1. NiCu2 [C2/m]: vdW-DF3-opt2 volume 11.1 Å³/atom
2. Ba2CaS3 [#164]: r2SCAN meta-GGA volume 29.6 Å³/atom